Computed values

Q: What does r2SCAN meta-GGA give for CaTh(PO4)2 [I-4m2]?
A: The B0 is 135 GPa.

Q: What does r2SCAN+U give for nickel(II) stannate (NiSnO3) [R-3]?
A: The B0 is 183 GPa.